Relaxed structures from a DFT study of Ni on Al's site in AlN (P63mc)

They can include metastable forms, forms that only their symmetry keeps from distorting, and reference structures, such as a clean host or a free molecule. Many lattices were held, and may come from another functional. Learned potentials proposed many of the starting structures, and made any amorphous part.

A supercell with the defect (79 Al, 80 N and 1 Ni atoms, net moment 3 μB), relaxed in HSE06:
160
Lattice="-12.4285 0 0 6.2142 -5.3817 9.9579 -1.5536 13.4542 0" pbc="T T T"
Al -12.436 1.797 0.006
Al -9.314 1.797 0.005
Al -6.213 1.795 0
Al -3.109 1.795 0
Al -10.875 4.483 0
Al -7.766 4.486 0
Al -4.661 4.485 0
Al -1.555 4.486 0
Al -12.428 7.173 0
Al -9.321 7.173 0
Al -6.214 7.176 0
Al -3.108 7.174 0
Al -10.876 9.857 0.005
Al -7.769 9.867 0
Al -4.66 9.867 0
Al -1.552 9.857 0.005
Ni -12.429 12.557 0
Al -9.316 12.563 0.006
Al -6.214 12.559 0.001
Al -3.113 12.563 0.006
N -10.875 -0.898 1.947
N -7.765 -0.897 1.904
N -4.661 -0.897 1.901
N -1.556 -0.897 1.904
N -9.319 1.795 1.904
N -6.214 1.793 1.901
N -3.107 1.793 1.901
N -0.002 1.796 1.904
N -10.875 4.484 1.902
N -7.767 4.484 1.901
N -4.661 4.484 1.901
N -1.554 4.485 1.901
N -9.321 7.174 1.901
N -6.214 7.175 1.901
N -3.108 7.174 1.901
N 0 7.175 1.901
N -10.874 9.863 1.903
N -7.768 9.866 1.901
N -4.66 9.866 1.901
N -1.554 9.863 1.903
Al -10.875 0.905 2.492
Al -7.767 0.897 2.493
Al -4.66 0.897 2.49
Al -1.554 0.897 2.493
Al -9.321 3.59 2.49
Al -6.214 3.587 2.489
Al -3.107 3.588 2.49
Al -0.001 3.59 2.491
Al -10.875 6.278 2.49
Al -7.767 6.278 2.489
Al -4.661 6.278 2.489
Al -1.554 6.279 2.49
Al -9.32 8.968 2.49
Al -6.214 8.97 2.488
Al -3.108 8.968 2.489
Al 0 8.969 2.492
Al -10.868 11.656 2.492
Al -7.766 11.66 2.491
Al -4.662 11.661 2.491
Al -1.561 11.656 2.492
N -9.319 -1.795 4.393
N -6.214 -1.793 4.391
N -3.108 -1.793 4.391
N -0.002 -1.795 4.393
N -7.768 0.898 4.393
N -4.661 0.897 4.391
N -1.554 0.898 4.393
N 1.553 0.901 4.394
N -9.322 3.589 4.391
N -6.214 3.587 4.389
N -3.107 3.588 4.39
N 0 3.589 4.392
N -7.768 6.279 4.389
N -4.66 6.278 4.389
N -1.553 6.279 4.39
N 1.553 6.279 4.39
N -9.322 8.969 4.389
N -6.214 8.97 4.389
N -3.107 8.97 4.389
N 0 8.969 4.392
Al -7.767 -0.897 4.981
Al -4.661 -0.897 4.98
Al -1.555 -0.897 4.981
Al 1.553 -0.897 4.976
Al -9.321 1.795 4.981
Al -6.214 1.794 4.98
Al -3.108 1.794 4.98
Al -0.001 1.795 4.981
Al -7.767 4.484 4.977
Al -4.661 4.484 4.977
Al -1.554 4.485 4.98
Al 1.553 4.485 4.98
Al -9.322 7.176 4.977
Al -6.214 7.176 4.974
Al -3.107 7.176 4.977
Al 0 7.175 4.98
Al -7.769 9.867 4.977
Al -4.66 9.867 4.977
Al -1.554 9.865 4.981
Al 1.554 9.865 4.98
N -6.216 -3.588 6.877
N -3.106 -3.588 6.877
N 0 -3.589 6.881
N 3.107 -3.589 6.881
N -7.767 -0.898 6.881
N -4.661 -0.899 6.881
N -1.554 -0.897 6.881
N 1.554 -0.897 6.878
N -6.214 1.793 6.881
N -3.107 1.793 6.881
N 0 1.794 6.882
N 3.108 1.794 6.881
N -7.767 4.482 6.877
N -4.661 4.482 6.876
N -1.554 4.485 6.881
N 1.554 4.485 6.881
N -9.322 7.176 6.876
N -6.214 7.175 6.874
N -3.106 7.176 6.876
N 0 7.175 6.88
Al -6.214 -1.795 7.469
Al -3.107 -1.795 7.469
Al 0 -1.794 7.468
Al 3.107 -1.794 7.468
Al -7.767 0.897 7.469
Al -4.66 0.896 7.469
Al -1.554 0.897 7.469
Al 1.554 0.897 7.468
Al -6.214 3.587 7.468
Al -3.108 3.588 7.469
Al 0 3.589 7.469
Al 3.108 3.588 7.469
Al -7.767 6.279 7.459
Al -4.661 6.279 7.46
Al -1.554 6.279 7.469
Al 1.554 6.279 7.469
Al -6.214 8.969 7.46
Al -3.107 8.969 7.468
Al 0 8.969 7.469
Al 3.107 8.969 7.468
N -1.551 -4.483 9.37
N 1.554 -4.484 9.37
N 4.658 -4.483 9.37
N -4.661 -4.443 9.356
N -6.216 -1.791 9.37
N -3.105 -1.791 9.37
N 0.001 -1.793 9.369
N 3.106 -1.793 9.369
N -4.66 0.896 9.37
N -1.553 0.898 9.37
N 1.553 0.897 9.369
N 4.66 0.897 9.37
N -6.214 3.585 9.369
N -3.106 3.585 9.37
N 0 3.589 9.37
N 3.106 3.586 9.37
N -7.803 6.258 9.355
N -4.626 6.258 9.355
N -1.552 6.28 9.37
N 1.551 6.28 9.37
